DFT results

formula  symmetry  case  functional  remark  result
H_i near the Al2SiO5/GaN(0001) interface  -  z = 0.3 Å into the GaN from interface 2, GaN N face (000-1) against Al2SiO5, coordination 1 N (q = +1) and 1 Si (q = -1)  TASK  one site in one model; shallow levels aren't counted  stable charge with the Fermi level at the VBM of GaN 1 e; stable charge with the Fermi level at the CBM of GaN -1 e
anatase TiO2  No. 141  zinc incorporated on the titanium sublattice, μ_tot(q = -1) = 1 μB, μ_tot(q = -2) = 0 μB  HSE  one charge is never the lowest (negative U); the host also self-traps holes; such energies were too low in their lab check  vertical photoionization energy (hole release from charge -1) 2.59 eV
F-modified Al(111) (1.2 F nm⁻² added to the bare surface)  -  recoil ejection of F from the surface, F knocked outward at 0° to the surface normal, no atom higher, 1 F-Al bond to the substrate, 0.83 nm² supercell at 0 K  r2SCAN molecular dynamics  this method missed its lab check on differences between elements' cohesive energies; the fragment may still share charge with the slab where its flight was stopped; from the kinematics of one elastic head-on hit from behind, so not a sputtering threshold  minimum He ion energy to give the threshold recoil 11.0 eV; minimum Ne ion energy to give the threshold recoil 6.32 eV; minimum Ar ion energy to give the threshold recoil 7.22 eV; minimum Kr ion energy to give the threshold recoil 10.5 eV; minimum Xe ion energy to give the threshold recoil 14.3 eV; minimum electron energy to give the threshold recoil 52.0 keV
AlAs  -  zinc hopping between interstitial positions, path: the lowest for long-range travel, charge 0  r²SCAN  a rival form or path lies close; not checked against measurements  lowest principal value of the saddle's elastic dipole less the ground state's orientation average (positive if it expands the crystal) -6.6 eV; middle principal value of the saddle's elastic dipole less the ground state's orientation average (positive if it expands the crystal) 5.4 eV; highest principal value of the saddle's elastic dipole less the ground state's orientation average (positive if it expands the crystal) 5.4 eV